Calculated properties

interstitial H in amorphous In-Ga-Zn oxide (In:Ga:Zn = 2:1:2), 161-atom sample no. 6 by r2SCAN meta-GGA (remark: a learned potential made the glass; not checked against measurements; the RPA puts such levels lower in energy) -> position of the (+1/-1) defect level below the bottom of the conduction band (energetically most favourable site for each charge, hydride centres only at -1) -1.21 eV, CTL (+1/-1) depth from the CBM, most stable site at each charge -0.71 eV
bare amorphous Al2O3, Al atom (in C2H6Al; bonded to 2 C, and to 2 O of the surface) of reacted AlMe3 (split into C2H6Al (on Al and O) and CH3 (on Al)), coverage 0.90 per nm² by PBEsol ΔSCF on r2SCAN+rVV10 geometries (remark: not checked against measurements; one small patch, and a learned potential made the glass; other products may be lower) -> Al 2p3/2 XPS binding energy relative to that of Al with 3 C neighbours in trimethylaluminium vapour 0.55 eV
monoclinic zirconia, point defect Mg(Zr), in its lowest form at each charge by HSE06 hybrid DFT (remark: not checked against measurements) -> (2-/0) transition level above the valence band 1.39 eV, pressure coefficient of ε(0/-2) − E_V 5 meV/GPa, linear pressure coefficient of E_CBM − ε(0/-2) -8 meV/GPa
initially bare Si(100), with buckled dimers (p(2×2)), then modified (added Cl: 10.2 per nm²), recoil ejection of SiCl3 from the surface, kick along the outward normal to the group SiCl3 as a whole, which has 1 Si-Si bond to the surface and whose Si lies 1.03 Å below the highest atom, 1.18 nm² cell at 0 K, one trajectory after a recoil of 3.347 eV by r2SCAN molecular dynamics -> max. SiCl3 restoring force 2.04 eV/Å, SiCl3 displacement along the outward normal at peak force 0.930 Å, polar emission angle of SiCl3 on clearing the surface 19 degrees, E_trans,∥(SiCl3) on clearing the surface 0.02 eV, kinetic part of the SiCl3 rovibrational energy at escape 0.06 eV, lattice kinetic energy as the departing SiCl3 clears the slab 0.31 eV
AlMe2F adsorbed on α-cristobalite SiO2(101) with 4.9 single silanols per nm², coverage 0.61 per nm², intact by r2SCAN+rVV10 (remark: this method missed its lab check; counts from the monomer, though the vapour can be largely dimers) -> adsorption energy E_ads (negative = exothermic) -1.60 eV
amorphous multicomponent oxide with In, Ga and Zn cations in a mole ratio of 3:1:2, In atom (bonded to 6 O; to 5 O without the defect; 2.59 Å from the defect) at interstitial H (charge -1; as a hydroxyl; nearest metals In at 2.6 Å, In at 2.6 Å, Ga at 2.7 Å, Zn at 2.8 Å and In at 3.1 Å) by LAK on r2SCAN geometries (remark: such values missed their lab check, which had only other elements; a learned potential made the glass; it may ionize in a larger cell; metals trap two of the electrons, and in HSE06 such forms are almost never as stable as charge +1) -> indium-115 quadrupolar coupling C_Q 125 MHz
B2H6 on bare beta-Ga2O3(010), coverage 0.73 per nm², intact by r2SCAN+rVV10 (remark: the surface is metastable, as it has a lower form; at best metastable, as a reacted form is lower in r2SCAN+rVV10) -> minimum H-Ga distance between adsorbate H and surface Ga 1.99 Å, largest B-H bond length change, adsorbed minus free molecule 0.034 Å
planar-constrained hexagonal h-AlN with 16.7% of the cations replaced by B, clamped to the wurtzite phase's (0001) plane at +2% biaxial strain, one quasi-random Al40B8N48 cell by r2SCAN meta-GGA (remark: not checked against measurements) -> lattice constant a 3.082 Å, unit-cell edge c 4.650 Å
amorphous multicomponent oxide with In, Ga and Zn cations in a mole ratio of 2:1:1, O atom (bonded to 2 In and 2 Zn; 3.82 Å from the defect) at interstitial H (charge +1; as a hydroxyl; nearest metals Zn at 2.2 Å, Ga at 2.4 Å, Zn at 2.4 Å, In at 2.6 Å and In at 2.8 Å) by r2SCAN meta-GGA (remark: such values missed their lab check; a learned potential made the glass) -> nuclear quadrupole coupling constant C_Q of ¹⁷O 0.99 MHz, η_Q 0.56
interstitial O in the Rh(111) subsurface, 1.8 O atoms/nm², most stable site 2.15 to 4.3 Å deep by RPBE on rescaled rev-vdW-DF2 geometries (remark: the same calculation in rev-vdW-DF2 missed its lab check on pure metals) -> E_abs (O reference: H2O(g) − H2(g), exothermic if < 0) 3.84 eV, ΔE relative to on-surface O 3.31 eV
P-doped silica glass (PSG, atomic P/Si = 1/8, Si32P4O74 supercell), reaction P=O + NH3 → P(NH2)-OH of one molecule with one P=O bond, at one 1.45 Å bond picked for a low transition state and for a low product, with the attacked P bonded to 4 O, and the double bond's O to 1 P by rev-vdW-DF2 on r2SCAN+rVV10 geometries (remark: barely checked against measurements; the glass is a bond-switching model; other bonds change too; probably about 0.2 eV too low, to judge by coupled cluster on molecules; includes the molecule's move from another atom, where it may react more easily) -> barrier height from the molecule's lowest-energy configuration adjacent to the bond 1.92 eV
wurtzite CoO(0001) with 5.7 bridging OH per nm² (a model of cobalt's native oxide), reaction SiMe3(NMe2) → SiMe3* + NMe2* (SiMe3(NMe2) = (dimethylamino)trimethylsilane), 1.40 nm² cell by HSE06-D3(BJ)//r2SCAN+rVV10 (remark: not checked against measurements) -> energy of the adsorbed products relative to the separated reactants -0.77 eV
Ru(0001), with a quarter layer of O in hcp hollows (2×2), O atom (bonded to H and C; donating an H bond to O) of intact adsorbed CF3COOH, coverage 0.99 per nm² by PBEsol ΔSCF on r2SCAN+rVV10 geometries (remark: not checked against measurements) -> XPS chemical shift of O 1s vs. O bonded to H and C in the free CF3COOH molecule, corrected by adding the adsorbate-free surface's work function -2.84 eV
amorphous multicomponent oxide with In, Ga and Zn cations in a mole ratio of 4:2:3, Ga atom (bonded to 5 O at 1.89 to 2.03 Å), defect-free, quenched sample 4 by r2SCAN meta-GGA (remark: such values missed their lab check; a learned potential made the glass) -> ⁷¹Ga quadrupolar coupling constant C_Q 13.2 MHz, η_Q 0.49
gas-phase dissociation SiF(NHMe) → SiF + NHMe by B2GP-PLYP-D3(BJ)//ωB97X-D3(BJ) (remark: not checked against measurements) -> energy required to break the bond at T = 0 K 4.38 eV
monoclinic hafnium oxide (space group No. 14), point defect Ru(i), net spin 2 μB at charge +4 and 1 μB at charge +3 by HSE06 hybrid DFT (remark: an unsure charge correction) -> (3+/4+) transition level above the valence band 0.94 eV, (3+/4+) transition level below the conduction band 4.77 eV
W single atom + V_Se(top) in free-standing GaSe monolayer, at its deepest site by r2SCAN+rVV10 -> out-of-plane position relative to the sheet centre plane 0.13 Å, Bader partial charge of tungsten 0.15 e, Hirshfeld spin moment of W 1.22 Bohr magnetons, net spin moment 2 Bohr magnetons, shortest W-Ga distance 2.47 Å, shortest W-Se distance 2.76 Å
clean Mo(110), surface Mo atom (bonded to 10 Mo, and to C and Al of the adsorbate; 0.1 Å above the adsorbate-free surface's top heavy atom) beside reacted AlEt3 (split into C4H10Al (on Mo) and C2H5 (on Mo)), coverage 0.89 per nm² by PBEsol ΔSCF on r2SCAN+rVV10 geometries (remark: its lab check passed, but had no case like this; other products may be lower) -> Mo 3d5/2 binding energy (referenced to the Fermi level, calibrated to one measured line) 227.79 eV, E_B(Mo 3d5/2) − E_B(substrate Mo 3d5/2) -0.11 eV
amorphous InGaZnO4 of low density (5.53 g/cm³), O atom (bonded to 1 In, 1 Ga and 2 Zn; 3.13 Å from the defect) at an O vacancy (charge +2; the missing O was bonded to 3 In and 1 Zn; nearest metals In at 2.2 Å, In at 2.4 Å, In at 2.8 Å, In at 3.3 Å and Zn at 3.5 Å) by r2SCAN meta-GGA (remark: such values missed their lab check; a learned potential made the glass; includes a lasting rearrangement of the glass) -> nuclear quadrupole coupling constant C_Q of ¹⁷O 4.25 MHz, η_Q 0.36
amorphous Ga-Zn oxide (Ga:Zn = 2:1), O atom (bonded to 2 Ga and 1 Zn; 3.92 Å from the defect) at interstitial H (charge +1; as a hydroxyl; nearest metals Zn at 2.2 Å, Zn at 2.4 Å, Zn at 2.5 Å, Ga at 2.7 Å and Zn at 2.9 Å) by HSE06 on r2SCAN geometries (remark: such values missed their lab check; a learned potential made the glass) -> nuclear quadrupole coupling constant C_Q of ¹⁷O 5.10 MHz
gaseous HfMeF⁺, doublet, cation of: fluoro(methyl)hafnium by ωB97X-D3(BJ) -> r(Hf-C) 2.119 Å, r(Hf-F) 1.836 Å, C–Hf–F angle 103 degrees
4H-silicon carbide (space group No. 186), O(i)-C(i) associate, 4H polytype, charge +2, on the C site with 4 Si at 1.88 to 1.90 Å by r2SCAN meta-GGA -> Bader effective charge of an individual Si atom at a distance of 2.8 Å from the defect center 2.84 e, ⟨q_Bader⟩ over 3 C atoms at 3.2 Å from the defect centre -2.70 e, Bader effective charge of an individual C atom at a distance of 3.3 Å from the defect center -2.74 e, ⟨q_Bader⟩ over 2 Si atoms at 3.3 Å from the defect centre 2.74 e, ⟨q_Bader⟩ over 2 C atoms at 3.8 Å from the defect centre -2.75 e
gallium nitride, point defect Rh(i), net spin 2 μB at charge +1 and 1 μB at charge 0 by HISS (remark: such values missed their lab check) -> optical ionization energy (vertical) for electron detrapping from charge 0 2.58 eV, E_em for hole capture at q = 0 (vertical, if radiative) 1.48 eV
process SiH2ClBr(g) + e⁻ → SiHClBr(g) + H⁺(g) + 2e⁻ by r2SCAN-D4//ωB97X-D3(BJ) (remark: not checked against measurements) -> thermochemical threshold at 0 K 17.23 eV